Calculated properties

We ran evGW0@r2SCAN on ordered In0.25Al0.75Sb [#215] (at 3 GPa) and found that its computed bandgap energy is 1.5 eV.
We ran r2SCAN on SiC [#136] (-0.8% biaxial strain in the (001) plane) and found that its unit cell dimension a is 5.245 Å, its length of lattice vector c is 3.083 Å, its density ρ is 3.140 g cm⁻³, its average distance from each atom to its closest neighbor is 1.853 Å, its shortest bond length from Si to its first coordination sphere is 1.853 Å and its first-shell Si bond distance (max.) is 1.896 Å. When unstrained SiC (phase not stated) is measured, the density is 3180 kg/m³.
When ZrSiC2 [#186] is calculated with PBEsol, the cell volume per atom is 13 Å³/atom.
When HfTiVN3 [#156] (+1.6% biaxial strain in the (0001) plane, other dimensions held) is calculated with r2SCAN, the average distance from each atom to its closest neighbor is 2.156 Å, the shortest bond length from Hf to its first coordination sphere is 2.197 Å and the first-shell Hf bond distance (max.) is 2.230 Å.
We ran HISS on W3Hg [#223] (on the lattice of Ta3Hg) (remark: without LO-TO splitting) and found that its top zone-centre optical mode is 149 cm⁻¹.
We ran HSE06 on Ti2AuC [#160] and found that its computed bandgap energy is 0.0 eV.
When InVO4 [#216] is calculated with HSE06+BSE, the exciton binding energy (lowest direct state) is 3.056 eV and the energy of the first bright exciton is 2.833 eV.
We ran r2SCAN on ScPtPd2 [P4/mmm] and found that its DOS near E_F (about ±0.2 eV) is 0.672 states/eV per atom and its average Fermi velocity is 3.932 10⁵ m/s.
We ran PBEsol on ScZrN [#187] and found that its minimum optical phonon frequency ω_min at the Γ point (imaginary modes negative) is 45.45 cm⁻¹.
When Nb2Mo2CN3 [#156] is calculated with PET-MAD-S 1.6 (machine-learned potential) (remark: without LO-TO splitting), the top zone-centre optical mode is 649 cm⁻¹.
When NaIF6 [R-3] is calculated with r2SCAN-L, the cell volume per atom is 15 Å³/atom.
When ordered Zr0.5Ti1.5N2O [#8] is calculated with MACE-MPA-0 (machine-learned potential), the ΔE_f is -2.0 eV atom⁻¹.
When Y3Fe2Zn [#123] is calculated with HSE06 (remark: doubtful), the cell volume per atom is 23 Å³/atom.
When ordered Cd0.5Hg0.25Mg0.25S [#25] is calculated with PBEsol (remark: without LO-TO splitting), the top zone-centre optical mode is 339 cm⁻¹.
When CsTlTe [P3m1] is calculated with AM05, the orientationally averaged electronic relative permittivity ε_r,∞ is 6.724 and the isotropically averaged refractive index n(λ → ∞) is 2.593.
When Sr3Mg2As4 [#12] is calculated with PET-OMat-S (machine-learned potential), the ΔE_f is -1.0 eV atom⁻¹.